Si: silicon with 1 In and 2 Si added, in charge state +2, structure dcfeae | r2SCAN | energy relative to the initial configuration -0.27 eV
m-HfO2(−111) + 3 F + 3 H (structure 037287) | PBEsol | energy relative to the initial configuration -1.61 eV